Simulation summary

[DD-RSH-CAM] MgHg2Cd2Te5 (I-4m2), Te vacancy, site 2c at 0 0.5 0.25: transition level (2+/0) above Ev = 0.81 eV, transition level (2+/0) below Ec = 0.57 eV, transition level (0/2−) above Ev = 1.34 eV, transition level (0/2−) below Ec = 0.04 eV
[r2SCAN meta-GGA] GaIrO4(110) surface (I4_1md, no. 109), outermost layer 2 O, subsurface GaIr: work function = 6.8 eV
[PBE0] IGZO (P2/m, no. 10), zinc divacancy (VZn–VZn), long-range-ordered alloy (remark: v_Zn–v_Zn can rearrange into a lower defect): binding energy of the complex (V_Zn′′ + V_Zn′ ⇌ (V_Zn-V_Zn)′′′, positive = bound) = -0.12 eV
[r2SCAN meta-GGA] barium zincate(010) surface (Cmcm, no. 63), outermost layer O, subsurface Ba, from the bulk band edges: conduction band minimum below the vacuum level = 2.1 eV
[r2SCAN meta-GGA] B2CCe(10-11) surface (R-3m, no. 166), outermost layer half a layer of B2C, subsurface Ce: Ce magnetic moment (topmost sites, within atomic spheres) = 0.73 μB
[HSE06 hybrid DFT] NiO4Sb2(210) surface (P4_2/mbc, no. 135), outermost layer SbO2 (out of Ni2Sb2O4), subsurface SbO2, SbO (out of SbO2), O, Ni2Sb2, O, O, 2 O (out of SbO2), 2 O (out of SbO2), Ni2Sb2O2 (out of Ni2Sb2O4) and SbO2, from the bulk band edges: conduction band minimum below the vacuum level = 4.2 eV
[r2SCAN+U] La2NiO4 (I4/mmm), (001) surface, ending in O over La: outward displacement of the outermost O atoms relative to the slab centre = -0.05 Å
[HSE06 hybrid DFT] lithium peroxide(110) surface (C2/m, no. 12), outermost layer Li, subsurface O, from the bulk band edges: ionisation energy = 5.4 eV